Calculated properties

1. rhombohedral Sr2SbBr (R-3m, rhombohedral): PET-OMAD-S (machine-learned potential) shear modulus (Hill average) 15.55 GPa, Young's modulus (Hill average) 38.51 GPa, elastic constant C11 48.24 GPa, elastic constant C12 18.46 GPa, elastic constant C13 14.03 GPa, elastic constant C33 35.31 GPa
2. orthorhombic Ni2CuAl (Pmmm, orthorhombic): PET-OMAD-S (machine-learned potential) shear modulus (Hill average) 79.11 GPa, Young's modulus (Hill average) 205.8 GPa, Poisson's ratio (Hill average) 0.301, longitudinal speed of sound in a polycrystal 6.009 km/s, transverse speed of sound in a polycrystal 3.208 km/s, elastic Debye temperature 476.5 K
3. orthorhombic VMoIrRh (Pmmm, orthorhombic): PET-OMat-S (machine-learned potential) shear modulus (Hill average) 126.3 GPa, Young's modulus (Hill average) 325.3 GPa, Poisson's ratio (Hill average) 0.287, longitudinal speed of sound in a polycrystal 5.748 km/s, transverse speed of sound in a polycrystal 3.141 km/s, elastic Debye temperature 429.4 K
4. tetragonal Ru3Cu2Al5 (P4/mmm, tetragonal): MACE-MPA-0 (machine-learned potential) shear modulus (Hill average) 87.17 GPa, Young's modulus (Hill average) 220.6 GPa, elastic constant C11 276.3 GPa, elastic constant C12 101.2 GPa, elastic constant C13 106.8 GPa, elastic constant C33 232.7 GPa
5. LaYLuAlO6 (R3): PBEsol shear modulus (Hill average) 74.85 GPa, Young's modulus (Hill average) 194.0 GPa, highest zone-centre vibration of the computed cell 685.2 cm⁻¹, energy of mixing from Y2LuAlO6 and La2LuAlO6 in the R-3 structure 4.119 meV/atom, Poisson's ratio (Hill average) 0.296, longitudinal speed of sound in a polycrystal 6.031 km/s
6. tetragonal CaAuCd3 (I4mm, tetragonal): PET-OMat-S (machine-learned potential) shear modulus (Hill average) 9.03 GPa, Young's modulus (Hill average) 25.40 GPa, elastic constant C11 43.96 GPa, elastic constant C12 43.32 GPa, elastic constant C13 39.39 GPa, elastic constant C33 97.54 GPa
7. MgAu2Ga (P4/mmm): PET-OMat-S (machine-learned potential) shear modulus (Hill average) 14.72 GPa, Young's modulus (Hill average) 41.73 GPa, elastic constant C11 115.5 GPa, elastic constant C12 56.02 GPa, elastic constant C13 78.91 GPa, elastic constant C33 103.0 GPa
8. triclinic Ga4AlAs4N (P1, triclinic): PET-OMat-S+D3(BJ) (machine-learned potential) shear modulus (Hill average) 48.17 GPa, Young's modulus (Hill average) 120.5 GPa, highest zone-centre vibration of the computed cell 616.7 cm⁻¹, energy of mixing from Ga4AlN5 and Ga4AlAs5 in the I-4 structure 70.35 meV/atom, Poisson's ratio (Hill average) 0.251, Vickers hardness (empirical estimate) 7.273 GPa
9. AlAu2Cu9 (P-3m1): EAM (force field) shear modulus (Hill average) 21.22 GPa, Young's modulus (Hill average) 59.46 GPa, highest zone-centre vibration of the computed cell 284.5 cm⁻¹, energy of mixing from AuCu3 and AlCu3 in the Pm-3m structure -1.252 meV/atom, Poisson's ratio (Hill average) 0.401, longitudinal speed of sound in a polycrystal 3.515 km/s
10. monoclinic Zn4TeSe3 (Cm, monoclinic): MACE-MPA-0 (machine-learned potential) (remark: doubtful: this method may have relaxed the cell to another structure than the given one) shear modulus (Hill average) 10.34 GPa, Young's modulus (Hill average) 25.79 GPa, highest zone-centre vibration of the computed cell 230.8 cm⁻¹, energy of mixing from ZnSe and ZnTe in the I4/m structure 6.148 meV/atom
11. cubic Mo6PtAg (Pm-3, cubic): PET-OMAD-S (machine-learned potential) shear modulus (Hill average) 90.87 GPa, Young's modulus (Hill average) 243.6 GPa, elastic constant C11 449.0 GPa, elastic constant C12 156.3 GPa, elastic constant C44 65.40 GPa, Poisson's ratio (Hill average) 0.340
12. tetragonal WRuNi2 (I4/mmm, tetragonal): MACE-MPA-0 (machine-learned potential) shear modulus (Hill average) 106.0 GPa, Young's modulus (Hill average) 282.8 GPa, elastic constant C11 361.1 GPa, elastic constant C12 257.8 GPa, elastic constant C13 222.2 GPa, elastic constant C33 419.3 GPa
13. monoclinic Zn3Sn2SiP6 (C2, monoclinic): PET-OMat-S (machine-learned potential) shear modulus (Hill average) 43.00 GPa, Young's modulus (Hill average) 107.2 GPa, Poisson's ratio (Hill average) 0.246, longitudinal speed of sound in a polycrystal 5.576 km/s, transverse speed of sound in a polycrystal 3.234 km/s, elastic Debye temperature 382.6 K
14. orthorhombic TaRh5 (Cmmm, orthorhombic): MACE-MPA-0 (machine-learned potential) shear modulus (Hill average) 133.8 GPa, Young's modulus (Hill average) 344.8 GPa, Poisson's ratio (Hill average) 0.289, longitudinal speed of sound in a polycrystal 5.856 km/s, transverse speed of sound in a polycrystal 3.191 km/s, elastic Debye temperature 433.1 K
15. tetragonal Rb2CaCl4 (I4/mmm, tetragonal): PET-MAD-S 1.6 (machine-learned potential) shear modulus (Hill average) 10.20 GPa, Young's modulus (Hill average) 26.20 GPa, elastic constant C11 48.36 GPa, elastic constant C12 4.72 GPa, elastic constant C13 9.44 GPa, elastic constant C33 38.32 GPa
16. trigonal Na2ThAs2 (P-3m1, trigonal): vdW-DF-cx shear modulus (Hill average) 27.06 GPa, Young's modulus (Hill average) 67.44 GPa, elastic constant C11 92.96 GPa, elastic constant C12 29.01 GPa, elastic constant C13 27.28 GPa